First-principles data

[r²SCAN molecular dynamics] a-SiO2 (free OH areal density 1.4 nm⁻²), one impact of a neutral 25 eV Ar atom, incident along the normal, aimed at a point 0.1 Å from the highest Si atom, on a line that passes 1.28 Å from O at the top and 1.96 Å from H 0.1 Å above the top, slab at 0 K (remark: not checked against measurements; the total energy wasn't well conserved; one trajectory, not a mean; a learned potential made the glass): reflected Ar kinetic energy = 3.37 eV, final-to-initial energy ratio of scattered Ar = 13.5 %
[hybrid DFT (HSE06)] wurtzite AlN (#186), Tc_Al center, charge +1, spin 1/2, about Cs symmetry, nucleus: N with 3 Al at 1.90 to 1.92 Å and 1 Tc at 1.96 Å, 1.96 Å from the atom with the most spin, mean of 2 alike: atomic p spin population ρ_p (PAW sphere) = 0.006 electrons
[HSE06 at r²SCAN's lattice] zinc-blende GaAs, Be_Ga-V_As, charge +2, C3v symmetry, local vibrational mode: the 2nd highest of 2: harmonic mode frequency ω (64-site supercell, Brillouin zone sampled at one point) = 328 cm^-1
[r²SCAN ΔSCF] monoclinic HfO2 (#14), N_O-Zr_Hf, charge -1, on the O site with 4 Hf at 2.14 to 2.25 Å, atom: Hf with 6 O at 2.06 to 2.26 Å and 1 N at 2.12 Å, 2.1 Å from the defect (remark: such values missed their lab check, which had only other elements; the frozen core may make Hf's shifts 10 to 20% too large): Hf 4f binding energy shift with respect to the pristine bulk = -0.64 eV, initial-state Hf 4f binding-energy shift with respect to the pristine crystal = -0.53 eV, screening contribution to the Hf 4f binding-energy shift with respect to the pristine crystal = -0.11 eV
[DFT (r2SCAN)] heavily zinc-doped AlP (F-43m, 1.5×10²¹ dopant atoms/cm³ on 6.25% of the aluminum sites), periodic array of neutral dopants, at the undoped r2SCAN lattice, no spin-orbit coupling (remark: not checked against measurements): distance of the Fermi level below the top of the valence band when as many holes are added to the undoped host's rigid bands = 0.207 eV, rigid-band density of states at the Fermi level of the undoped host at the same hole concentration = 1.1e+22 per eV per cm³
[RPBE on r²SCAN geometries] surface obtained by adding 4.6 F atoms per nm² to bare Cu(111), recoil ejection of Cu from the surface, kick along the outward normal to the Cu atom, which has 9 Cu-Cu and 1 Cu-F bonds to the surface and lies 1.45 Å below the highest atom, 0.66 nm² cell at 0 K (remark: the same calculation in r2SCAN missed its lab check on differences between elements' cohesive energies): unrelaxed removal energy of neutral Cu (all atoms fixed) = 3.28 eV
[rev-vdW-DF2] clean (0001) surface of cobalt, band of the in-plane vibration of H bonded to three Co (2 modes per cell) at the reacting site after the step aniline → NHPh* + H* (aniline dissociates at a bond to H), 0.8 nm² cell (remark: not checked against measurements; the product may have lower forms): infrared intensity I_⊥ (per cell, field perpendicular to the surface plane) = 0.1 km/mol
[ωB97M-V//ωB97X-D3(BJ)] gas-phase ligand exchange MoH2(EtCp)2 + SiH2Cl2 → MoH(EtCp)2Cl + SiH3Cl (remark: not checked against measurements): enthalpy barrier at 298 K with respect to the free reactants on the singlet potential energy surface = 115.8 kJ/mol